Compound	Space group	Case	Functional	Remark	Work function φ [eV]
HfTaNb2C4	R3m, no. 160	(11-20) face, 4.8 Å film	hybrid DFT (HSE06)	-	3.9
Sc4GeS3	-	thin film exposing the (100) face, about 8 Å thick	SG4	-	3.2
Zr2MoGe2	P4/mbm, no. 127	(101) face, 9.9 Å film	optPBE-vdW	-	3.9
Mg3Ga	Pm-3m, no. 221	(111) face, 12.4 Å film	v2-sregTM	-	3.8
Ni5Ga2Si	I4/mmm	(100) surface, 3.6 Å film	DFT (PBEsol)	-	4.7
MoCo2	Cmcm, no. 63	(001) face, 8.2 Å film	DFT (r2SCAN)	doubtful	4.7
SrIr2In2	P4/nmm, no. 129	(100) face, 4.5 Å film	DFT (PBEsol)	-	3.2
HgTeCl	-	neutral Cl vacancy in a sheet, 36-atom cell	DFT (PBEsol)	doubtful	4.2
CaGa4	C2/m, no. 12	(010) face, 12.1 Å film	hybrid DFT (HSE06)	-	3.9
FePt2	-	thin film exposing the (10-10) face, about 13 Å thick, with Ru for the outermost Fe	DFT (LDA)	-	5.7
Ir6NiGa5	-	thin film exposing the (001) face, about 13 Å thick ({110} on the underlying cubic axes), with In for the outermost Ga	TM	doubtful	4.6
NaGeSb	P63mc, no. 186	(10-10) face, 13.9 Å film	DFT (PBEsol)	-	3.8
Pd4Au4Bi	-	(100) film, about 9 Å thick (on the ordered crystal's own axes)	EV93	-	4.1
Ag3In	P63/mmc, no. 194	(10-10) face, 10.2 Å film	r2SCAN+D3(BJ)+SOC	-	4.3
SrCuO4	P-1	(001) surface, 6.1 Å film	DFT (PBEsol)	-	4.9
TiNi5Cu2	I4/mmm, no. 139	(100) face, 3.6 Å film	v2-sregTM	-	4.8
L12 Fe3Pt	Pm-3m	(311) surface, 6.6 Å film	DFT (r2SCAN)	-	4.4
TiW3	Fm-3m, no. 225	(110) face, 8.9 Å film	DFT (PBEsol)	-	4.8
HfTiGe4	C2/m, no. 12	(110) face, 11.8 Å film	HSEsol	-	4.4
Ca2AgN	Cmcm, no. 63	(110) face, 10.4 Å film	optB88-vdW	-	2.6
Pd5Zn2Al	I4/mmm, no. 139	(100) face, 10.0 Å film	hybrid DFT (HSE06)	-	4.4
TiRuPtAl	P4mm, no. 99	(110) face, 6.6 Å film	r2SCAN+D3(BJ)	-	4.8
SrIn8	I4/mmm, no. 139	(100) face, 19.6 Å film	DFT (r2SCAN)	doubtful: the cells may differ in a second way, such as a distortion that only some of them made, so their differences needn't come from the stated change	3.9
MnFe2Ni3	Amm2	(010) surface, 3.4 Å film	DFT (LDA)	-	4.4
Fe2AgS3	-	(001) film, about 11 Å thick	DFT (LDA)	doubtful	5.3
alpha-CTa2	-	(11-20) face, 4.6 Å film	DFT (r2SCAN)	-	3.6
Ba2PtPd	-	(100) film, about 11 Å thick (on the ordered crystal's own axes)	DFT (PBEsol)	-	2.6
Zr4TiZn5	P4/mmm, no. 123	(101) face, 12.7 Å film	HISS	doubtful	3.8
Co2Pt	-	thin film exposing the (001) face, about 11 Å thick, with Fe for the outermost Co	DFT (LDA)	-	5.3
filled Re3B-type V3PN	-	(110) face, 11.7 Å film	DFT (r2SCAN)	-	3.9
MnIr2Al4	R-3m	(0001) surface, 13.4 Å film	optB88-vdW	-	4.1
ruthenium diboride (RuB2)	-	thin film exposing the (110) face, about 7 Å thick	DFT (LDA)	-	5.6